DFT results

SiC₂ (Pna2₁)
functional: r2SCAN, without spin-orbit coupling, over all directions
conduction-band effective mass: 0.64 m0

HgBe₂Te₃(010) slab (Pmn2₁)
functional: r2SCAN+rVV10
surface energy: 0.30 J/m²